rev-vdW-DF2 gives the band of the symmetric C-H stretch of CH3 bonded to C (one mode per cell) at the reacting site after the step O-H* + Ru(EtCp)(dmpd) → O-Ru(EtCp)* + Hdmpd (dmpd = 2,4-dimethylpentadienyl) on hydroxylated m-HfO2(-111) surface (OH coverage: 2.3 nm⁻² terminal, 2.3 nm⁻² bridging) (1.3 nm² per periodic cell) (remark: such values missed their lab check in r2SCAN+rVV10; the product may have lower forms) a harmonic wavenumber of 2930 cm-1.
rev-vdW-DF2 gives the band of the rock of CH3 bonded to Al (mixed with the motion of the slab's own bonds; antisymmetric Al-O stretch of O bonded to two Al and C; the lower in wavenumber of 2 such; 6 modes per cell) at the reacting site after the step O-SiMe3* + [AlMe2(OiPr)]2 → O-Al2Me3(OiPr)2* + SiMe4 (earlier: SiMe3(NMe2) binds at O-H and loses NMe2 as HNMe2) on α-cristobalite SiO2(101) surface with 4.9 single silanol groups per nm² (1.6 nm² per periodic cell) (remark: such values missed their lab check in r2SCAN+rVV10; the product may have lower forms; less sure, as it couples to atoms that were held) a harmonic wavenumber (intensity-weighted mean) of 629 cm-1.
r2SCAN+rVV10 predicts that the band of the wag of NH2 bonded to Hf and Si (one mode per cell) at the reacting site before the step N-Hf(NH2)(NEtMe)2* + NH3 → N-Hf(NH2)2(NEtMe)* + HNEtMe (earlier: Hf(NEtMe)4 binds at N-H and loses NEtMe as HNEtMe, then NH3 replaces the grafted group's NEtMe with NH2, releasing HNEtMe) on β-Si3N4(0001) with 6.0 NH2 and 6.0 NH per nm² (1.5 nm² cell) (remark: such values missed their lab check in r2SCAN+rVV10) has a harmonic wavenumber of 817 cm-1.
r2SCAN+rVV10 gives the band of the Ru-F stretch of F bonded to Ru and W (mixed with the skeletal bend at W bonded to five F and three Ru; one mode per cell) at the reacting site before the step WF5* → WF4* + F* (earlier: WF6 dissociates at its bond to F) on bare Ru(0001) (1.0 nm² cell) (remark: such values missed their lab check in r2SCAN+rVV10) a harmonic wavenumber of 321 cm-1.
RPBE at r2SCAN's lattice predicts that a N interstitial adjacent to B replacing Al in AlN (aluminium nitride) (charge +2, Cs symmetry, local vibrational mode: the highest of 5, shared by the defect's N and B) has a harmonic wavenumber of 1328 cm-1.
DFT-PBEsol predicts that the band of the bend of OH bonded to three Al (the 4th highest in wavenumber of 4 such; 2 modes per cell) at the reacting site after the step O-H* + SiMe3(NMe2) → O-SiMe3* + HNMe2 on hydroxylated α-Al2O3(1-102) slab bearing 4.1 terminal and 4.1 bridged OH per square nanometer of surface (1.2 nm² per periodic cell) (remark: such values missed their lab check in r2SCAN+rVV10; the product may have lower forms) has a harmonic wavenumber (intensity-weighted mean) of 1123 cm-1.
HSE06 at r2SCAN's lattice predicts that the H interstitial adjacent to an O vacancy in cubic yttrium sesquioxide (charge +1, C1 symmetry, local vibrational mode: the highest of 3) (remark: the H fills the vacancy) has a harmonic wavenumber of 1082 cm-1.
r2SCAN+rVV10 predicts that the band of the rock of BH2 bonded to Si (one mode per cell) at the reacting site after the step BH3(g) → BH2* + H* (at two neighbouring top atoms (bare Si and bare Si)) on otherwise hydrogen-covered silicon (111) face (1.2 nm² per periodic cell) (remark: the product may have lower forms) has a harmonic wavenumber of 619 cm-1 and a harmonic wavenumber with D in place of H of 500 cm-1.
DFT-PBEsol gives the band of the antisymmetric C-H stretch of CH3 bonded to Sn (4 modes per cell) at the reacting site after the step O-SnMe3* + H2O → O-SnMe2(OH)* + CH4 (earlier: SnMe4 binds at O-H and loses Me as CH4) on a-InGaZnO4 (6.9 OH/nm²) (1.2 nm² per periodic cell) (remark: such values missed their lab check in r2SCAN+rVV10; one small patch, and a learned potential made the glass; another conformer than in r2SCAN+rVV10; the product may have lower forms) a harmonic wavenumber (intensity-weighted mean) of 3056 cm-1.
DFT-PBEsol gives the band of the rock of CH3 bonded to Si (mixed with the rock of CH3 bonded to Mo and Si; the higher in wavenumber of 2 such; one mode per cell) at the reacting site after the step SiMe3(NMe2) → SiMe3* + NMe2* on clean Mo(110) (1.1 nm² per periodic cell) (remark: such values missed their lab check in r2SCAN+rVV10; the product may have lower forms) a harmonic wavenumber of 790 cm-1.